Task: estimate the r2SCAN meta-GGA result for a Zn atom (neighbours O at 1.91, 1.93, 1.97 and 2.09 Å; nearest metal Ga at 3.06 Å; 4.44 Å from the defect) at an O vacancy holding one H (charge 0; as H on metal; the missing O was bonded to 2 Ga and 1 Zn; nearest metals Ga at 1.9 Å, Zn at 2.5 Å, Ga at 2.9 Å, Ga at 3.0 Å and In at 3.6 Å) in amorphous-phase InGaZnO<sub>4</sub> (remark: a learned potential made the glass; this form is never the stable one in HSE06).
Answer: local s spin magnetization inside the PAW sphere 0.003 electrons, p-orbital spin population in the atom's PAW sphere 0.002 electrons and d component of the site-projected spin magnetisation (PAW sphere) 0.001 electrons